HSE run on Y2CrAlO6 (P4/mmm) (remark: not the ground state) finished: density = 5.636 g/cm³, mean distance to the nearest neighbour = 2.001 Å, lattice constant a = 5.268 Å, lattice constant c = 3.746 Å, mean distance from the Y site to its 12 nearest neighbours = 2.639 Å
r²SCAN run on Sc4FeSeS2 (P2/m) finished: density = 4.185 g/cm³, mean distance to the nearest neighbour = 2.469 Å, lattice constant a = 6.626 Å, lattice constant b = 3.537 Å, lattice constant c = 6.678 Å, β of the conventional cell = 106.2 °
r²SCAN run on SnGe4C (P3m1) finished: density = 5.521 g/cm³, mean distance to the nearest neighbour = 2.270 Å, lattice constant a = 3.884 Å, lattice constant c = 9.697 Å, mean distance from the C site to its 4 nearest neighbours = 2.225 Å
r²SCAN run on GaAl5P5N (No. 156) finished: density = 2.758 g/cm³, mean distance to the nearest neighbour = 2.256 Å, lattice constant a = 3.747 Å, lattice constant c = 18.50 Å, mean distance from the N site to its 4 nearest neighbours = 2.153 Å